Simulation summary

crystal  system  theory  Bader charge of Hf (ground state) [e]  Bader charge of Hf (with the core hole, counting its charge) [e]
hydroxylated m-HfO$_2$($\bar{1}$11) slab with 2.3 singly coordinated and 2.3 bridge-bonded OH groups per nm² of surface  surface Hf atom (bonded to 6 O, and to Cl of the adsorbate; 1.8 Å below the adsorbate-free surface's top heavy atom) beside intact adsorbed AlMe2Cl, surface coverage 0.76 nm⁻²  r²SCAN on r²SCAN+rVV10 geometries  2.65  2.78